A surface Ru atom (bonded to O and 9 Ru, and to 2 C and W of the adsorbate; 0.9 Å below the adsorbate-free surface's top heavy atom) beside reacted W(CO)6 (split into C5O5W (on Ru) and CO (on Ru)) on Ru(0001) with a quarter monolayer of atomic oxygen adsorbed at hcp hollows in a (2×2) arrangement (surface coverage 0.99 nm⁻²) was studied in r2SCAN ΔSCF on r2SCAN+rVV10 geometries (remark: its lab check passed, but had no case like this; other products may be lower), where its core-level Ru 3d5/2 binding energy (from the Fermi level, calibrated to one measured line) equals 280.12 eV, its core-level Ru 3d5/2 binding-energy shift (relative to the substrate's own line) equals 0.13 eV, its initial-state part of the Ru 3d5/2 shift (relative to the substrate's own line) equals 0.14 eV and its final-state (screening) part of the Ru 3d5/2 shift (relative to the substrate's own line) equals -0.01 eV.